Simulation summary

We ran DFT (PBE) on the Ta-W compound Ta7W in Im-3m, cubic and found that its a-axis lattice constant is 6.592 angstrom, its crystallographic density Dx is 16.82 g/cm³, its average nearest-neighbor distance is 2.854 angstrom, its minimum first-shell distance around Ta is 2.854 angstrom and its maximum distance from Ta to its first-shell neighbors is 2.854 angstrom.
When the tin silicide SnSi5 in I-4m2, tetragonal (-1.2% strain applied along the [100] axis) is calculated with MACE-MPA-0 (machine-learned potential), the V/N is 22.6 Å^3/atom.
We ran DFT (PBEsol) on AuAg9In2 in Cmmm (-1.6% uniaxial strain along [100]) and found that its V/N is 17.3 Å^3/atom.
We ran DFT (PBE) on Cd5HgS3Te3 in P3m1, trigonal and found that its V/N is 30.9 Å^3/atom.
When MgZn5Se3Te3 in P3m1 (on the lattice of CdZn5Se3Te3) is calculated with WC, the calculated VBM–CBM gap is 0.61 eV.
We ran CHGNet 0.3.0 (machine-learned potential) on ordered Ta0.5Nb0.5O2 in Cmmm, orthorhombic and found that its wavenumber of the lowest-lying optical phonon at the Brillouin zone centre (negative if imaginary) is 43.25 cm⁻¹.
When SbBN2 in P-3m1, trigonal is calculated with rev-vdW-DF2, the wavenumber of the lowest-lying optical phonon at the Brillouin zone centre (negative if imaginary) is 10.46 cm⁻¹.
When SnSiO4 in F-43m is calculated with HSE06@PBE, the calculated VBM–CBM gap is 4.90 eV.
We ran PET-OMat-S+D3(BJ) (machine-learned potential) on Hg4ZnS2Se3 in Imm2 and found that its ΔEf is -0.28 eV/atom.
We ran PBEsol+D3(BJ) on ordered Ga0.25Al0.75N in P-4m2, tetragonal (remark: without LO-TO splitting) and found that its ω_max(Γ) is 828 cm⁻¹.
When the Ti-Cd compound TiCd in P4/nmm, tetragonal is calculated with DFT-LDA, the electronic DOS in a window of about ±0.2 eV centered on the Fermi energy is 0.622 states/eV per atom and the average Fermi velocity is 3.587 10⁵ m/s.
We ran DFT (PBE) on CSiO4 in I-4 and found that its ΔEf is -1.83 eV/atom.
We ran rev-vdW-DF2 on NbHf3Se2Te6 in P3m1 and found that its electronic DOS in a window of about ±0.4 eV centered on the Fermi energy is 0.495 states/eV per atom.
We ran PET-OMAD-S+D3(BJ) (machine-learned potential) on In2PN in P3m1 (at 3 GPa) and found that its V/N is 19.1 Å^3/atom.
When Co4TlGaO7 in P63/mmc is calculated with PBE+U, the a-axis lattice constant is 3.387 angstrom and the length of lattice vector c is 32.90 angstrom.
When the Pt-Cd-Pb compound PtCdPb in P-43m, cubic is calculated with DFT (PBE), the electronic DOS in a window of about ±0.4 eV centered on the Fermi energy is 0.460 states/eV per atom.